Q: What does DFT-r2SCAN give for Cd-site Ag (AgCd) in sphalerite-type CdTe (net charge -1 e) (remark: such values missed their lab check, which had only other elements)?
A: The initial-state Te 3d core-level shift (CLS) in binding energy vs. pristine bulk, mean over 4 atoms 2.8 Å from the defect centre is -0.49 eV and the initial-state Cd 3d core-level shift (CLS) in binding energy vs. pristine bulk, mean over 11 atoms 4.6 Å from the defect centre is -0.31 eV.